First-principles data

Within PBEsol+DMFT, LaPd4Hg [F-43m] is found to have a highest long-lived on-site d-electron moment in the paramagnetic (PM) phase of 0.031 μB, a maximum equal-time d-shell moment of 0.664 μB and a quasiparticle mass enhancement of 1.062. Within HSE06, a silicon-on-antimony substitution in Y8Sb3Te4S [R-3m, #166] (1/6 substitution) is found to have a substitution energy E_sub of 0.4 eV. Within PBEsol, the (010) Pb2CdSe2Te surface [Immm, #71] (slab thickness = 6.1 Å) is found to have an ionization energy of 4.5 eV. Within r²SCAN+rVV10, a 2D form of Te2O3F2 [P-1, #2] (1L) is found to have a cleavage energy E_cl of 0.6 J/m². Within MACE-MPA-0 (machine-learned potential), the (001) MoNiB2 surface [Pnma, #62] (slab thickness = 4.5 Å) is found to have a surface energy γ of 2.4 J/m². Within r²SCAN+rVV10, the (110) RuCoGaGe surface [F-43m, #216] (slab thickness = 10.4 Å) is found to have a density of states within about 0.2 eV of the Fermi energy of 0.452 states/eV per atom. Within SG4, a sulfur-on-carbon substitution in Ti3AlC [R-3m, #166] (1/7 substitution) is found to have a density of states within about 0.4 eV of the Fermi energy of 0.813 states/eV per atom. Fe14CoGe [Cmmm] was studied in PBEsol+DMFT, where its highest long-lived on-site d-electron moment in the paramagnetic (PM) phase equals 1.948 μB and its maximum equal-time d-shell moment equals 2.406 μB. the (10-10) RhPd2In6 surface [P-3m1, #164] (slab thickness = 7.8 Å) was studied in WC, where its theoretical band gap equals 0.0 eV. A neutral zirconium antisite on the silicon site (14-fold site) in ZrTiGeSi3 [C2221, #20] (36-atom supercell, referenced to the pure elements) was studied in PET-OMAD-S (machine-learned potential), where its formation energy equals 0.7 eV. Within HSE06, the (100) Hf2Ti2BiSb surface [I4mm, #107] (slab thickness = 5.9 Å) (remark: doubtful: it includes the strain energy of another functional's geometry) is found to have a surface energy γ of 1.7 J/m². the (100) Rb2GeClBr3 surface [Immm, #71] (slab thickness = 5.2 Å) was studied in r²SCAN, where its ionization energy equals 5.0 eV. Within HSE06, the (110) Cu2SnSSe2 surface [Cmc21, #36] (slab thickness = 17.6 Å) (remark: doubtful: it includes the strain energy of another functional's geometry) is found to have a surface energy γ of 0.4 J/m². the (11-20) Ca4N2ClI surface [R-3m, #166] (slab thickness = 7.4 Å) was studied in PET-OMAD-S (machine-learned potential), where its surface energy γ equals 0.8 J/m². Within r²SCAN, Cd2HgS3 [Cmc21, #36] is found to have a ΔH_f of -0.6 eV/atom. Within r²SCAN, a neutral interstitial lithium atom in BaZrP2 [R-3m, #166] (28-atom supercell, referenced to the pure elements) is found to have a formation energy of -0.2 eV.